Ga2MgSe2Te2 in C2, monoclinic
functional: PBEsol
remark: without LO-TO splitting
top optical phonon: 266 cm-1

PtTiSe3Te in P3m1, trigonal, on the lattice of HfPtSe3Te
functional: r2SCAN+D3(BJ)
remark: without LO-TO splitting
top optical phonon: 261 cm-1

BaAgSiGe2 in I4mm
functional: PBEsol
energy of formation: -0.4 eV/atom

ZnMg5Te6 in P-31m, trigonal
functional: HSE06
calculated smallest direct gap: 0.516 eV

PtSnZr2S8 in P3m1, trigonal
functional: HSE06+D3(BJ)
calculated smallest direct gap: 2.037 eV

RbBiOTe in R3m
functional: MACE-MPA-0 (machine-learned potential)
volume: 28 Å³/atom

InTi2TaB in P4/mmm, tetragonal
functional: PET-OMat-S (machine-learned potential)
remark: without LO-TO splitting
top optical phonon: 703 cm-1

CoFe2Ge in P4/mmm, tetragonal, +1% biaxial strain in the (100) plane
functional: PBEsol
remark: without LO-TO splitting
top optical phonon: 290 cm-1

Rh3Nb2V in P4/mmm, tetragonal
functional: SevenNet-l3i5 (machine-learned potential)
bulk modulus: 229 GPa

MgCdSn2P4 in I-4
functional: r2SCAN
volume: 25 Å³/atom

KLiMg2As2 in P4mm
functional: PET-OMAD-S (machine-learned potential)
lowest optical phonon at the zone centre (negative if imaginary): 36.17 cm⁻¹

InCuIrHf in F-43m, cubic
functional: r2SCAN
energy of formation: -0.5 eV/atom

SnTlScBr6 in P312, trigonal, -0.75% uniaxial strain along [1-100]
functional: PBEsol
volume: 35 Å³/atom

NaCu3O2 in P2
functional: HSE06
volume: 15 Å³/atom

YLaK2O4 in P2/m, monoclinic, +2.25% shear strain between [010] and [001]
functional: PBEsol
energy relative to the unstrained cell: 0.873 meV/atom
shear stress: 0.733 GPa

Mn2Zr in I4/mmm, tetragonal
functional: r2SCAN
density of states within about 0.2 eV of the Fermi level: 1.053 states/eV per atom
mean Fermi velocity: 3.070 10⁵ m/s